Crystal, Symmetry, Case, Functional, Remark, Result
Al2LaSi2, P-3m1, +2% equibiaxial strain in (0001), r2SCAN, -, min. optical phonon freq. at Γ (imag. as negative) 130.6 cm⁻¹
YMgSiGe2, P3m1, keeping the MgYGaGe2 lattice, LDA, -, computed E_gap 0.00 eV
In6Ti, Fm-3m, -, PBEsol, without LO-TO splitting, highest Γ-point phonon frequency 179 cm⁻¹
RhMn2B2, Cmmm, strained +3% in shear between [010] and [001], HSE12s, doubtful, strain energy 3.846 meV per atom; shear component of the stress tensor 3.661 GPa